Crystal; Symmetry; Theory; Average volume per atom [Å³/atom]
S6Se4Sn4V; P3m1, #156; rVV10; 24
Sn2W2S3Se5; P3m1; r²SCAN+rVV10; 22